Simulation summary

- PdS0.5Se1.5 (Pbca), random alloy: r2SCAN+rVV10 mixing energy 9.1 meV per atom, Ω (regular solution model) 0.073 eV per shared site, ρ 6.27 g/cm³, relative volume deviation from Vegard's law 0.5 %
- ordered SrSe0.75S0.25 (No. 123), selenium-site fluorine (F_Se), Wyckoff position 2g (0, 0, 0.25), chemical potential limit giving the lowest defect formation energy: r2SCAN+rVV10 with HSE06 band edges (remark: further charges may be stable) ΔEf(q = +1) with the Fermi energy at the VBM -1.68 eV, ΔEf(q = -1) with the Fermi energy at the VBM 4.58 eV
- Y2BaO4 (No. 62), interstitial yttrium (Y_i): HSE06 hybrid DFT (remark: further charges may be stable) emission bandwidth at room temperature for hole capture by a center of charge +2 0.57 eV
- huntite-type NdFe3B4O12 (11-23) surface, top layer O, then 2 O and B, from the bulk band edges: HSE06 hybrid DFT (remark: 4f levels left out) ionization potential (IP) 7.61 eV
- VTi3N4 (2 0 1) surface (No. 65), top layer VTi3N4, then VTi3N4: r2SCAN meta-GGA vertical relaxation of surface nitrogen (negative towards the centre of the slab) 0.05 angstrom, vertical relaxation of surface titanium (negative towards the centre of the slab) -0.11 angstrom, vertical relaxation of surface vanadium (negative towards the centre of the slab) -0.13 angstrom
- Ba3RuO6 (C2/m), (11-1) surface, ending in O over Ba: r2SCAN meta-GGA vacuum work function 3.50 eV
- IrCa4 (1 0 1) surface (No. 141), top layer Ca, then Ca and 2 Ca: r2SCAN meta-GGA surface energy 0.43 J m⁻²
- Sr2ScGaS5 (Cmc21), Sc on Ga's site, in the growth that favours it most: r2SCAN with HSE06 band edges (remark: further charges may be stable) ΔEf(q = +2) with the Fermi energy at the VBM 0.48 eV, ΔEf(q = 0) with the Fermi energy at the VBM 0.51 eV